Calculated properties

## ordered CdS₀.₈Se₀.₂ (Cm), under biaxial strain of +3% in the (010) plane
DFT-PBEsol results
calculated bandgap: 0.6 eV